Ge, point defect N(Ge), at the measured lattice, charge 0, spin 1/2, about C3v symmetry, nucleus: Ge with 4 Ge at 2.44 to 2.49 Å, 2.49 Å from the atom with the most spin, mean of 6 alike | HSE06 (remark: probably depends on the cell's size; sensitive to the k-mesh; rough, as it's sensitive to the k-mesh; the isotropic part lacks core polarization) | smallest-magnitude principal value of the ⁷³Ge hyperfine tensor: -6.86 MHz | intermediate-magnitude principal value of the ⁷³Ge hyperfine tensor: -7.34 MHz | ⁷³Ge A-tensor eigenvalue of largest magnitude: -9.01 MHz
alpha-quartz GeO2, point defect N(O), charge +1, spin 1, about C1 symmetry, nucleus: Ge with 3 O at 1.71 to 1.73 Å and 1 N at 1.93 Å, 1.93 Å from the atom with the most spin | HSE06 (remark: a lower, rearranged state exists; the isotropic part lacks core polarization) | smallest-magnitude principal value of the ⁷³Ge hyperfine tensor: 8.77 MHz | intermediate-magnitude principal value of the ⁷³Ge hyperfine tensor: 9.00 MHz | ⁷³Ge A-tensor eigenvalue of largest magnitude: 9.80 MHz
monoclinic Ga2O3, (Vac(Ga)–Ge(Ga)) defect complex, charge -1, spin 1/2, on the Ga site with 4 O at a mean 1.84 Å and the Ga site with 4 O at a mean 1.84 Å, about Cs symmetry, nucleus: Ge with 6 O at 1.84 to 1.95 Å, part of the defect, 3.82 Å from the atom with the most spin | HSE06 (remark: this charge is never the stable one; the isotropic part lacks core polarization) | smallest-magnitude principal value of the ⁷³Ge hyperfine tensor: 0.14 MHz | intermediate-magnitude principal value of the ⁷³Ge hyperfine tensor: 0.29 MHz | ⁷³Ge A-tensor eigenvalue of largest magnitude: 0.31 MHz
zinc-blende SiGe (F-43m), (H(i)–Vac(Si)) defect complex, an ordered alloy, charge -2, spin 1/2, about Cs symmetry, nucleus: Ge with 3 Si at 2.41 to 2.47 Å and 1 H at 2.69 Å, with the most spin, mean of 2 alike | HSE06 (remark: the isotropic part lacks core polarization) | smallest-magnitude principal value of the ⁷³Ge hyperfine tensor: -190 MHz | intermediate-magnitude principal value of the ⁷³Ge hyperfine tensor: -192 MHz | ⁷³Ge A-tensor eigenvalue of largest magnitude: -217 MHz
sinoite (Si2N2O), point defect Ge(Si), charge -1, spin 1/2, about C1 symmetry, nucleus: Ge with 1 O at 1.89 Å and 3 N at 1.89 to 1.95 Å, part of the defect and with the most spin | HSE06 (remark: this charge is never the stable one; the isotropic part lacks core polarization) | smallest-magnitude principal value of the ⁷³Ge hyperfine tensor: -756 MHz | intermediate-magnitude principal value of the ⁷³Ge hyperfine tensor: -760 MHz | ⁷³Ge A-tensor eigenvalue of largest magnitude: -791 MHz